Relaxed structures from a DFT study of C2H2 adsorbed on Al/Co-terminated CoAl(110) precovered with 7.7 Al(CH3) per nm²

They can include metastable forms and reference structures, such as a clean host or a free molecule. Learned potentials proposed many of the starting structures, and made any amorphous part.

A slab (Al39C9Co32H23), relaxed in rev-vdW-DF2 with the first 32 atoms held:
103
Lattice="9.8332 0 0 -3.2777 9.2708 0 0 0 25" pbc="T T F"
Al 0 0 6
Co 2.458 0 6
Al 4.917 0 6
Co 7.375 0 6
Co -0.819 2.318 6
Al 1.639 2.318 6
Co 4.097 2.318 6
Al 6.555 2.318 6
Al -1.639 4.635 6
Co 0.819 4.635 6
Al 3.278 4.635 6
Co 5.736 4.635 6
Co -2.458 6.953 6
Al 0 6.953 6
Co 2.458 6.953 6
Al 4.917 6.953 6
Co 0.819 1.159 8.007
Al 3.278 1.159 8.007
Co 5.736 1.159 8.007
Al 8.194 1.159 8.007
Al 0 3.477 8.007
Co 2.458 3.477 8.007
Al 4.917 3.477 8.007
Co 7.375 3.477 8.007
Co -0.819 5.794 8.007
Al 1.639 5.794 8.007
Co 4.097 5.794 8.007
Al 6.555 5.794 8.007
Al -1.639 8.112 8.007
Co 0.819 8.112 8.007
Al 3.278 8.112 8.007
Co 5.736 8.112 8.007
Co 2.457 0.002 10.024
Al 4.91 0.004 10
Co 7.382 0.001 10.022
Al 1.643 2.315 10.015
Co 4.095 2.319 10.023
Al 6.554 2.318 10.008
Co 9.011 2.306 10.02
Al -1.631 4.629 9.998
Co 0.829 4.641 10.02
Al 3.279 4.639 10.024
Co 5.738 4.645 10.026
Co 2.46 6.946 10.023
Co 7.367 6.949 10.028
Al -0.001 6.954 10.009
Al 4.919 6.952 9.99
Al 6.554 9.269 10.024
Al 3.227 8.149 11.935
Al 3.289 1.152 12.006
Al 8.182 1.169 12.017
Al 0.032 3.454 11.952
Al 4.902 3.489 11.969
Al 6.631 5.739 12.003
Al 1.623 5.804 12.013
Al -1.651 8.12 11.971
Co 0.825 1.161 12.128
Co 5.728 1.168 12.087
Co 2.461 3.474 12.13
Co 7.389 3.465 12.074
Co -0.805 5.779 12.076
Co 4.111 5.825 12.138
Co 0.806 8.115 12.09
Co 5.72 8.087 12.136
C 4.352 7.367 13.442
C 5.486 6.545 13.47
Al 6.406 2.437 13.949
Al -1.416 4.471 13.942
Al 9.799 0.026 13.977
Al 1.717 2.268 14.002
Al 3.226 4.68 13.98
Al -0.155 7.039 13.953
Al 1.721 9.211 13.965
H 5.924 6.234 14.437
H 3.894 7.699 14.386
C 5.969 2.838 15.849
C -0.875 4.045 15.81
C 3.288 5.267 15.869
C -0.657 7.255 15.867
C 2.124 8.933 15.895
C 6.038 9.022 15.875
C 2.019 2.023 15.954
H -0.938 2.964 16.002
H 0.16 4.363 16.009
H 3.795 6.237 15.98
H 5.464 8.095 16.025
H 6.418 0.006 16.139
H 2.635 1.12 16.105
H 4.949 2.51 16.096
H 6.038 3.918 16.052
H -1.675 6.878 16.053
H 8.692 0.587 16.235
H 2.054 7.871 16.171
H -0.628 8.308 16.179
H 2.268 5.378 16.274
H 2.546 2.862 16.426
H 1.082 1.872 16.506
H 3.813 4.549 16.515
H 0.021 6.702 16.536
H -2.912 8.979 16.527
H 4.712 0.214 16.551
H 6.65 2.333 16.55
H -1.516 4.544 16.553
